Crystal, System, Method, Remark, Result
Si(100) 2×1 with both atoms of every dimer bearing one H, "etch step H2O2(g) → H2O (near the surface, with no covalent bond to it) + O (on its neighbour Si and the site's own Si), with the surface's Si-Si (the named bond) parted (the first reaction of H2O2 near the Si-Si back bond of (*Si)SiF3; once the site has reacted with 2 HF), cell area 1.18 nm²", transition-state theory on rev-vdW-DF2//r²SCAN+rVV10, r2SCAN+rVV10 missed its lab check on barriers; another bond may react more easily, "log10 of the rate in s⁻¹ at which a free site reacts over the barrier with the gas at 1 Torr, 25 °C -1.0; log10 of the rate in s⁻¹ at which a free site reacts over the barrier with the gas at 1 Torr, 250 °C 0.1; log10 of the rate in s⁻¹ at which a free site reacts over the barrier with the gas at 1 Torr, 600 °C 0.9; log10 of the rate coefficient in s⁻¹ for crossing the activation barrier from the adsorbed state, 25 °C 5.0; log10 of the rate coefficient in s⁻¹ for crossing the activation barrier from the adsorbed state, 250 °C 7.8; log10 of the rate coefficient in s⁻¹ for crossing the activation barrier from the adsorbed state, 600 °C 9.3"
clean Si(001)-(2×1) with a subsurface Ge atom under the reaction site, "reaction GeH4(g) → GeH3* + H* (dissociative adsorption) at the two atoms of one dimer (bare Si and bare Si), surface supercell of 2.36 nm²", transition-state theory on rev-vdW-DF2//r²SCAN+rVV10, r2SCAN+rVV10 missed its lab check on barriers, "decadic logarithm of the rate per available site in 1/s, from the gas phase over the barrier, at 1 Torr and 400 °C 2.9; decadic logarithm of the rate per available site in 1/s, from the gas phase over the barrier, at 1 Torr and 600 °C 2.9; decadic logarithm of the rate per available site in 1/s, from the gas phase over the barrier, at 1 Torr and 800 °C 3.0; decadic logarithm of the rate per available site in 1/s, from the gas phase over the barrier, at 1 Torr and 1000 °C 3.1; lg(k/s⁻¹), adsorbed state → TS, at 400 °C 9.6; lg(k/s⁻¹), adsorbed state → TS, at 600 °C 10.2"
a-SiO2 (4.1 OH/nm²), "etch step (*O)3SiF + H2(g) → (*O)2SiHF + *OH (H2 breaking the Si-O back bond), reacting Si: initial d(Si-F) = 1.58 Å, d(Si-O) = 1.60, 1.61, 1.63 Å, 1.63 Å bond broken, 1.45 nm² supercell", transition-state theory on HSE06-D3(BJ)//r²SCAN+rVV10 with a CCSD(T) cluster correction, "r2SCAN+rVV10 missed its lab check on barriers; one patch of a glass that a learned potential made; one site of one small amorphous model; the reference surface relaxed to a lower form; the surface is metastable, as it has a lower form", log base 10 of the number of barrier crossings per second per open site from the gas at 25 °C and 1 Torr -41.2; log base 10 of the number of barrier crossings per second per open site from the gas at 250 °C and 1 Torr -21.9; log base 10 of the number of barrier crossings per second per open site from the gas at 600 °C and 1 Torr -11.7
"germanium (100)-(2×1) surface passivated with one OH and one H per dimer, OH groups in a line on one side of the dimer row", "reaction O-H* + BCl3 → O-BCl2* + HCl (first ligand exchange), surface supercell of 1.28 nm²", transition-state theory on RPBE//r²SCAN+rVV10, r2SCAN+rVV10 missed its lab check on barriers, "decadic logarithm of the rate per available site in 1/s, from the gas phase over the barrier, at 1 Torr and 400 °C -4.6; lg(k/s⁻¹), adsorbed state → TS, at 100 °C 0.4; lg(k/s⁻¹), adsorbed state → TS, at 200 °C 3.2; lg(k/s⁻¹), adsorbed state → TS, at 300 °C 5.0; lg(k/s⁻¹), adsorbed state → TS, at 400 °C 6.2"